First-principles data

Formula  Space group  System  Method  Remark  Result
orthorhombic tin(II) bromide  Pnma, No. 62  -3.6% biaxial strain in the (001) plane, other dimensions held  rev-vdW-DF2  -  harmonic average of the effective mass of holes over crystal directions 1.395 m_0; elastic strain energy 11.78 meV/atom; half-trace of the in-plane stress tensor (compression negative) -1.759 GPa
Sr3Hf2ZrO9  P4/mmm  +3% biaxial strain in the (001) plane, other dimensions held  DFT-PBEsol  doubtful  harmonic average of the effective mass of holes over crystal directions 1.295 m_0
rhombohedral indium aluminum oxide InAlO3  R3m, No. 160  -1% biaxial strain in the (11-20) plane  DFT-PBEsol  doubtful  harmonic average of the effective mass of holes over crystal directions 1.472 m_0
Al2TeSe  R3m  -  mBJ  -  harmonic average of the effective mass of holes over crystal directions 0.446 m_0
monoclinic ordered In0.5Al1.5O3  Cm, No. 8  on the lattice of InGa3O6  DFT-PBE  -  harmonic average of the effective mass of holes over crystal directions 5.804 m_0
Ge2HfSnO6  I4mm  at 6 GPa  DFT-r2SCAN  -  harmonic average of the effective mass of holes over crystal directions 0.973 m_0
cubic potassium hexafluoropalladate(IV)  Fm-3m, No. 225  -  DFT (LDA)  doubtful  harmonic average of the effective mass of holes over crystal directions 3.945 m_0
SnTi3S8  P-4  on the lattice of SnTi3Se8  BLYP  doubtful: it relaxed to a cell whose proportions differ from the given one's by over 8%  harmonic average of the effective mass of holes over crystal directions 2.512 m_0